## amorphous Ga-Zn oxide (Ga:Zn = 1:2), O atom (bonded to 1 Ga and 2 Zn; 3.07 Å from the defect) at interstitial H (charge -1; as a hydroxyl; nearest metals Zn at 2.2 Å, Zn at 2.4 Å, Zn at 2.4 Å, Zn at 2.4 Å and Zn at 2.7 Å)
HSE06 on r2SCAN geometries results
remark: such values missed their lab check; a learned potential made the glass; metals trap two of the electrons, and in HSE06 such forms are almost never as stable as charge +1; includes a lasting rearrangement of the glass
quadrupole coupling C_Q of ¹⁷O: 4.38 MHz

## ferroelectric LiNbO3 (No. 161), Rh incorporated on the Nb sublattice
HSE06 results
zero phonon line (electron capture at charge -1): 2.79 eV
relaxation energy (electron capture at charge -1): 0.88 eV
mean phonon energy (electron capture at charge -1): 84 meV
lower bound on the Huang Rhys factor (electron capture at charge -1): 10.4
classical barrier to nonradiative capture (electron capture at charge -1): 1.05 eV
emission peak if radiative (electron capture at charge -1): 1.92 eV

## bond-breaking step HCOOH* → HCOO* + hydrogen adatom on ruthenium (0001) with a preadsorbed CH2CHCH2 density of 2.9 nm⁻², supercell area of 1.02 nm²
rev-vdW-DF2 results
remark: not checked against measurements
reaction energy (each species adsorbed separately): -1.26 eV

## gaseous YH(NHMe)2, name: hydridobis(methylamido)yttrium
binary-encounter-Bethe (BEB) theory on G0W0 levels//ωB97X-D3(BJ) results
remark: not checked against measurements
total electron-impact ionization cross section at 10 eV: 0.787 Å²
total electron-impact ionization cross section at 12 eV: 2.14 Å²
total electron-impact ionization cross section at 15 eV: 4.34 Å²
total electron-impact ionization cross section at 20 eV: 8.23 Å²
total electron-impact ionization cross section at 30 eV: 13.2 Å²
total electron-impact ionization cross section at 50 eV: 17.0 Å²

## clean Si-Co-Si trilayer-terminated CoSi2(111), surface Co atom (bonded to 7 Si, and to C of the adsorbate; 0.5 Å below the adsorbate-free surface's top heavy atom) beside intact adsorbed Co2(CO)8, adsorbed at an areal density of 0.91/nm²
RPBE ΔSCF on r2SCAN+rVV10 geometries results
remark: its lab check passed, but had no case like this; its calibration, in a metal, may not carry over; at best metastable, as a reacted form is lower
core-level Co 2p3/2 binding energy (from the Fermi level, calibrated to one measured line): 778.89 eV

## HfO2 in the orthorhombic Pbcn structure with 3.12% Ca and 3.12% W substitution on the cation sublattice, zero external stress, random alloy modelled by one Hf30CaWO64 SQS
r2SCAN+rVV10 results
volume per cation site: 36.53 Å³

## α-quartz SiO2 (No. 154), C incorporated on the O sublattice neighboring Mg incorporated on the Si sublattice, lowest-energy configuration for each charge state
HSE06 results
remark: the supercell may bias an open shell's anisotropy; depends on the cell's size; not checked against measurements
lowest principal value of the elastic dipole (positive if it expands the crystal) (charge -1, Fermi level at the valence band top): -17.0 eV
middle principal value of the elastic dipole (positive if it expands the crystal) (charge -1, Fermi level at the valence band top): 2.2 eV
highest principal value of the elastic dipole (positive if it expands the crystal) (charge -1, Fermi level at the valence band top): 15.4 eV

## diamond (C), Al at a substitutional site neighboring the C self-interstitial, charge 0, spin 1/2, about C1 symmetry, nucleus: Al with 5 C at 1.79 to 2.24 Å, part of the defect, 4.11 Å from the atom with the most spin
HSE06 results
remark: the isotropic part lacks core polarization
principal ²⁷Al hyperfine value (smallest in size): 0.21 MHz
principal ²⁷Al hyperfine value (middle in size): 0.28 MHz
principal ²⁷Al hyperfine value (largest in size): 3.87 MHz